Simulation summary

With r2SCAN+rVV10, we obtain for Ga-doped polar orthorhombic Hf₀.₅Zr₀.₅O₂ (Pca2₁) with Ga on 6.25% of cation sites and charge-compensating vacancies on 1.56% of O sites ((001) film, +1% biaxial strain, Hf₁₅Zr₁₅Ga₂O₆₃ SQS cell, homogeneous polarization switching with polar and spacer layers interchanged) (remark: not checked against measurements) a ΔEsw (switching barrier) of 26.3 meV per formula unit, an energy difference between the reversed and initial states at fixed dopant positions of 17.3 meV per formula unit and a spontaneous polarization Ps (half the switched charge along c) of 41.6 μC/cm².

With HSE06 on r2SCAN+rVV10 geometries, we obtain for polar orthorhombic (Pca21) ZrO2 with Sr on 3.12% of the cation sites and compensating vacancies on 1.56% of the O sites ((001) film at -3% biaxial strain, one quasi-random Zr31SrO63 cell, lowest unconstrained path found for polarization reversal in 32 formula units) (remark: not checked against measurements; the path passes a structure below both polar states) a ΔEsw (switching barrier) of 24.4 meV per formula unit.

With r2SCAN+rVV10, we obtain for La-doped wurtzite Al₀.₇₅Sc₀.₂₅N with La on 16.7% of cation sites ((0001) film under +3% biaxial strain, one quasirandom Al₂₈Sc₁₂La₈N₄₈ supercell, lowest of the unconstrained polarization-reversal paths found, 48 f.u. reversed) (remark: not checked against measurements) a ΔEsw (switching barrier) of 23.1 meV per formula unit.

With LDA, we obtain for o-ZrO₂ (Pca2₁, polar) with 3.12% of O sites vacant and uncompensated (stress-free Zr₃₂O₆₂ supercell, uniform polarization switching through the Pbcm phase, oxygen passing through the cation planes) (remark: not checked against measurements) a ΔEsw (switching barrier) of 102.5 meV per formula unit, an energy difference between the reversed and initial states at fixed dopant positions of 2.5 meV per formula unit and a spontaneous polarization Ps (half the switched charge along c) of 63.6 μC/cm².

Calculations on polar orthorhombic HfO₂ whose cation sites are 12.5% La and 6.25% Ce, with 3.12% of the O sites vacant to compensate (stress-free boundary conditions, one quasirandom Hf₂₆La₄Ce₂O₆₂ simulation cell, whole-cell polarization switching that swaps polar and spacer layers) with HSE06 on r2SCAN+rVV10 geometries (remark: not checked against measurements; the polar phase is strongly distorted) yield a ΔEsw (switching barrier) of 29.9 meV per formula unit.

Calculations on polar orthorhombic (Pca21) ZrO2 with Ge on 6.25% of the cation sites, with the dopants filling adjacent cation planes in turn, normal to the polar phase's c axis (stress-free, Zr30Ge2O64 cell, lowest unconstrained path found for polarization reversal in 32 formula units) with PBEsol (remark: not checked against measurements) yield a ΔEsw (switching barrier) of 4.6 meV per formula unit.

With PBEsol, we obtain for GaN (wurtzite), Zn content 25% and Ti content 25% of cation sites (zero stress, single Ga₂₄Zn₁₂Ti₁₂N₄₈ SQS, lowest-energy unconstrained switching path found, 48 f.u. reversed) (remark: not checked against measurements) a ΔEsw (switching barrier) of 84.7 meV per formula unit.

Calculations on wurtzite Al0.67Sc0.33N with Mg on 2.08% of the cation sites and O on 2.08% of the anion sites (stress-free, one quasi-random Al31Sc16MgN47O cell, lowest unconstrained path found for polarization reversal in 48 formula units) with r2SCAN (remark: not checked against measurements) yield a ΔEsw (switching barrier) of 63.8 meV per formula unit.